First-principles data

## NH$_{3}$ on Ir(111) + 2.5 Me-amd/nm² precoverage, 1.61 nm² cell, Me-amd: N,N'-dimethylacetamidinate
rev-vdW-DF2 results
remark: this method missed its lab check on clean surfaces
E$_{ad}$ (negative = bound): -0.82 eV

## gas-phase abstraction Ru(C2H5)Cp(CO)2 + F → Ru(C2H4)Cp(CO)2 + HF
ωB97X-D3(BJ) results
d(C-H) for the reacting bond of reactant 1: 1.10 Å
MBO(C–H) for the reacting bond in the first reactant: 0.97
Hirshfeld atomic charge on ruthenium in reactant 1: 0.33 e
C Hirshfeld charge (reaction site, first reactant): -0.14 e

## trigonal tungsten carbide W$_{2}$C (P-31m), N diffusing interstitially, resting configuration: N substituting for C, displaced C atom pushed off its site, maximum-diffusivity direction within the (001) plane, P_NH$_{3}$ = P_H$_{2}$ = 1 bar, dilute solution assumed, no compound formed
RPBE + harmonic transition-state theory on rescaled r²SCAN geometries and vibrations results
remark: not checked against measurements; the lowest interstitial has a host atom off its site, which may take a high barrier to reach; in the undisturbed crystal it would dissolve less, bind to vacancies more strongly and perhaps move faster; one saddle of the network is mostly a move of host atoms, with an assumed prefactor; reaching this path from the most stable site may cost more
base-10 logarithm of the permeability in atoms per meter per second at 100 °C: -16.4
base-10 logarithm of the permeability in atoms per meter per second at 400 °C: 1.1
base-10 logarithm of the permeability in atoms per meter per second at 800 °C: 9.4

## baddeleyite (ZrO$_{2}$), interstitial N atom (N$_\text{i}$), M$_{tot}$ = 1 μ_B at q = 0, M$_{tot}$ = 0 μ_B at q = -1, metastable state at q = 0
HISS results
remark: one charge is never the lowest (negative U); such values missed their lab check
spectral width of the emission at T = 0 K (e⁻ capture, initial q = 0): 0.59 eV

## the gas-phase ion-pair formation e⁻ + WF6(thf) → WF5(thf)⁺ + F⁻ + e⁻, thf: tetrahydrofuran
ωB97M-V//ωB97X-D3(BJ) results
remark: not checked against measurements
thermochemical threshold at 0 K: 8.12 eV

## polar orthorhombic (Pca21) Hf0.5Zr0.5O2 with Tm on 12.5% of the cation sites and compensating vacancies on 3.12% of the O sites, stress-free, one quasi-random Hf14Zr14Tm4O62 cell, single domain, axis 1 the long one and 3 along the polarization as counted from fluorite
r²SCAN+rVV10 results
remark: not checked against measurements
piezoelectric modulus e$_{31}$: 0.09 C/m2
piezoelectric modulus e$_{32}$: -1.13 C/m2
piezoelectric modulus e$_{15}$: 0.23 C/m2
piezoelectric modulus e$_{24}$: 0.76 C/m2

## beta-Si$_{3}$N$_{4}$ (0001) (clean surface), C atom (bonded to H, 2 C and Ru; one of 7 alike) of intact adsorbed RuCp2, surface coverage 0.67 nm⁻²
PBEsol ΔSCF on r²SCAN+rVV10 geometries results
remark: its lab check passed, but had no case like this; the surface is metastable, as it has a lower form; partly dissociated, with a bond stretched by over 18%
C 1s core-level binding energy (CLBE, from the surface's pre-adsorption vacuum level, aligned to one measured peak): 290.88 eV

## bare Cu(111), Si atom (bonded to 2 H and 2 N, and to 2 Cu of the surface) of intact adsorbed SiH2(NEt2)2, coverage 0.67 per nm²
r²SCAN on r²SCAN+rVV10 geometries results
ground-state Bader charge of Si: 2.52 e
Si Bader charge (core-hole state, incl. hole charge): 1.67 e
adsorbate Bader electron gain in the core-hole state (overstates charge transfer): 0.93

## SiF$_{3}$ adsorbed on Si-terminated IrSi(011) (axes b < a < c) with 10.2 F per nm² adsorbed beforehand, A = 1.57 nm²
rev-vdW-DF2 results
remark: the surface itself rearranges; the layer rearranges into a lower form than its reference; an adsorbed state may be short-lived; the layer has a lower arrangement that the search missed; the search may have missed a lower arrangement of the layer; may include a further rebuilding of the surface
minimum adsorbate–surface Si–Ir distance: 2.39 Å
longest F-Si bond length in the adsorbate: 1.61 Å

## bare α-Al2O3(0001), band of the Al-O stretch of O bonded to two Al and Hf (mixed with the Al-O stretch of O bonded to three Al and Hf; one mode per cell) at the reacting site before the step HfCl3* → HfCl2* + Cl* (earlier: HfCl4 dissociates at its bond to Cl), 1.4 nm² cell
rev-vdW-DF2 results
remark: not checked against measurements; other bonds also changed, which the equation doesn't show; less sure, as it couples to atoms that were held
infrared intensity per cell for polarization perpendicular to the surface: 58 km/mol

## hexagonal zirconium boride ZrB$_{2}$ (P6/mmm), F at a vacancy trap on the B sublattice, F coordinated by 3 Zr and 4 B
RPBE on rescaled r²SCAN geometries results
remark: not checked against measurements
vacancy trapping energy of interstitial fluorine neglecting zero-point energy (positive when trapping is favorable): 3.29 eV
energy released when the vacancy captures an interstitial F atom (positive if exothermic, with r²SCAN zero-point correction): 3.30 eV

## an O vacancy near the interface of monoclinic ZrO2(001) on amorphous SiO2, 0.5 Å into the monoclinic ZrO2 from interface 2, at a site bonded to 1 Si + 2 Zr
HSE06 results
remark: one site in one model; a metastable level; a nearby site is lower; a lower state of another sort isn't counted; this method missed its lab check
CTL (+2/+1) relative to the m-ZrO$_{2}$ VBM: 4.74 eV
(+2/+1) trap depth below the conduction band of monoclinic ZrO$_{2}$ (E$_{C}$ − E$_{T}$): 0.47 eV
Fermi level above the amorphous SiO$_{2}$ VBM at which charge states +2 and +1 have equal formation energy: 5.36 eV
trap level (+2/+1) below E$_{C}$ of a-SiO$_{2}$: 2.11 eV

## CH$_{2}$NC* → CHNC* + H* on Al/Ru-terminated RuAl(110)
optB88-vdW//rev-vdW-DF2 results
remark: not checked against measurements
reaction energy for separately adsorbed reactants and products: -0.07 eV

## rutile TiO$_{2}$, Tc replacing Ti (Tc$_\text{Ti}$), charge -1, spin 1, about D2h symmetry, nucleus: Tc with 6 O at 2.00 to 2.05 Å, part of the defect and with the most spin
DD-PBE0 on HSE06 geometries results
remark: not checked against measurements
⁹⁹Tc nuclear quadrupole coupling constant (NQCC), eQV_zz/h: -21.5 MHz

## Ga7AlAs8 (F-43m), Ir on Ga's site, an ordered alloy, on the 4a site with 4 As neighbours at a mean 2.46 Å
DD-RSH-CAM results
nearest-neighbor Ir-As distance (charge state -1): 2.35 Å
iridium displacement from the lattice site in the -1 charge state: 0.15 Å
nearest-neighbor Ir-As distance (charge state -2): 2.38 Å
iridium displacement from the lattice site in the -2 charge state: 0.16 Å

## orthorhombic hafnium oxide HfO$_{2}$ (Pca2$_{1}$), defect pair of La replacing Hf and Ta replacing Hf (La$_\text{Hf}$–Ta$_\text{Hf}$), most stable configuration of each charge state
DD-r²SCAN results
remark: not checked against measurements
Ω$_{rel}$ at q = 0: 10.9 Å³
strain derivative of the formation energy in charge state 0 under tensile biaxial strain in the (001) plane: -219 meV/%
dE_f/dε (uniaxial stress ∥ [100], tensile ε > 0, q = 0): -69 meV/%

## MoI$_{4}$ on Si-terminated Mo$_{3}$Si(110) with 14.8 H atoms per nm² preadsorbed, A = 1.35 nm²
rev-vdW-DF2 results
remark: this method missed its lab check on clean surfaces; the layer rearranges into a higher form than its reference, and a lower one may exist; an adsorbed state may be short-lived; it may split as it lands
ΔE$_{ads}$ relative to the clean surface (positive = weaker adsorption): 0.75 eV

## acid hydrolysis of the Si-O bond in the Si(CH$_{2}$Cl)(CH$_{3}$)$_{2}$-OSiH$_{3}$ cluster model of a silylated oxide or low-k film by H$_{3}$O⁺ in aqueous solution, explicit solvation by 3 extra waters, 1 molar etchant, direct channel, not via an adduct
r²SCAN-D4/SMD//B3LYP-D4 results
remark: this method missed its lab check; probably too high, as the hydronium must stay beside the bond
Gibbs energy change ΔG for forming the prereaction complex from the separated reactants at 25 °C: 32.9 kJ/mol
Gibbs energy of the transition state relative to the separated reactants (Si-O forming, Si-O breaking and H transfer, 25 °C): 102.7 kJ/mol
Gibbs free energy of the product complex relative to the separated reactants at 25 °C: 45.4 kJ/mol

## reaction Rh(acac)(cod)* → Rh(cod)* + acac* on Rh(111) precovered with 10.2 Si per nm², 1.57 nm² cell, acac: acetylacetonate, cod: 1,5-cyclooctadiene
harmonic transition-state theory on optB88-vdW//rev-vdW-DF2 results
remark: the same calculation in rev-vdW-DF2 missed its lab check on clean surfaces' barriers; a bond is so stretched that an adsorbate may be little more than its pieces; an adsorbed state may be short-lived; only an estimate, as no saddle converged; may be too fast, as any rise to the separated fragments isn't counted
log10 of the rate constant of the forward reaction in s⁻¹ at 200 °C: 9.6
log10 of the rate constant of the forward reaction in s⁻¹ at 300 °C: 10.1
log10 of the rate constant of the forward reaction in s⁻¹ at 400 °C: 10.5

## oxidation of the Si-Si bond in the silicon cluster model Si(SiH$_{3}$)F$_{2}$-SiH$_{3}$ by H$_{2}$O$_{2}$ in aqueous solution, 1 M etchant, +4 explicit H2O, multi-step oxidation
PBE0-D3(BJ)/SMD//B3LYP-D4 results
remark: this method missed its lab check; the change with temperature is unreliable
base-10 logarithm of the per-bond Eyring rate in s⁻¹ at 80 °C and an etchant concentration of 1 mol L⁻¹: 4.6

## product complex of the gas-phase ligand exchange Rh(C2H4)2(acac) + SiH2Cl2 → Rh(C2H4)2Cl + SiH2ClOC(CH3)(CHC(CH3)(O)), singlet; acac: acetylacetonate
ωB97X-D3(BJ) results
Rh–O distance (bond broken in the reaction): 3.40 Å
Rh–O Mayer BO (bond cleaved in the reaction): 0.00
Si–Cl distance (bond broken in the reaction): 3.32 Å
Si–Cl Mayer BO (bond cleaved in the reaction): 0.07
Rh-Cl internuclear distance for the bond formed in going from reactants to products: 2.35 Å
Rh-Cl Mayer bond order (bond formed by the reaction): 0.66

## GaAlAs2 (P-4m2) with Cd on 12.5% of the Ga sites (1.4×10²¹ cm⁻³), ordered alloy, periodic array of neutral dopants, at the undoped r2SCAN lattice, no spin-orbit coupling
TASK on r²SCAN geometries results
remark: not checked against measurements
energy separation of the Γ valley from the lowest conduction band minimum in the undoped crystal: 0.159 eV
doping shift ΔE$_{Γ}$ − ΔE$_{c}$ of the CB valley at Γ relative to the band edge: 0.029 eV
E$_{c}$(0.94 of Γ→M) − E$_{CBM}$ in the undoped host: 0.352 eV
change on doping of the conduction-band valley energy at 0.94 from Γ to M relative to E$_{C}$: -0.076 eV

## gaseous SbCl3(OMe2), name: trichloro(dimethyl ether)antimony
ωB97M-V//ωB97X-D3(BJ) results
energy of the optimised cation relative to the vertically ionised molecule: -0.63 eV
E$_{anion}$(relaxed, weakly bound fragments) − E$_{anion}$(neutral geometry): -1.60 eV

## (110) face of Si with one Si–H bond per top-layer atom, ordered monolayer of the alkyne C8H6 (Si-H* + R-C≡CH → Si-CH=CHR*, R = phenyl), grafting density 4.79 molecules/nm², 2 per simulation cell
BEEF-vdW on rev-vdW-DF2 geometries results
remark: this kind of calculation missed its lab check; such changes were mostly too negative
work function change upon coating (vacuum level shift, no band bending): -0.96 eV